Calculated properties

At the HSE06 on r2SCAN geometries level, an O atom (bonded to 2 In, 1 Ga and 1 Zn; 3.66 Å from the defect) at interstitial H (charge -1; as H on metal; nearest metals Zn at 1.6 Å, In at 1.9 Å, Zn at 2.6 Å, Ga at 3.0 Å and In at 3.3 Å) in amorphous InGaZnO4 (remark: such values missed their lab check; a learned potential made the glass; usually not the lowest form at this charge; the sign means little, as η is near 1) shows a ¹⁷O quadrupolar coupling constant C_Q of 2.52 MHz.